Calculated properties

compound & space group & case & method & remark & thin-film resistivity at 295 K (5 nm thick) [μΩ cm] & thin-film resistivity at 295 K (10 nm thick) [μΩ cm] & thin-film resistivity at 295 K (20 nm thick) [μΩ cm] \\
\hline
GaPtSc & Pnma & (010)-oriented single crystal, current direction [100], completely diffuse boundary scattering at the surfaces & r²SCAN + a Boltzmann size-effect model & not checked against measurements; its bulk resistivity comes from a calculation that missed its lab check & 28.9 & 25.4 & 23.6 \\